DFT results

## TiSiC$_{2}$ (#115), P on the C site, with 12.5% phosphorus
PBEsol+DMFT results
largest lasting moment of a d shell in the paramagnet: 0.100 μB
largest instantaneous moment of a d shell: 1.468 μB

## GaYSe$_{2}$(11$\bar{2}$0) surface (#166), 8.1 Å slab
DFT-PBEsol results
surface energy: 0.7 J/m2

## Ag5Al, (10-10) film, about 9 Å thick ({11-20} on the underlying hexagonal axes), with Li for the outermost Ag
DFT-HSE06 results
calculated band gap: 0.0 eV

## Pt$_{2}$RhMg$_{3}$ (#164)
DFT-HSE06 results
density of states within about 0.4 eV of the Fermi level: 0.177 states/eV per atom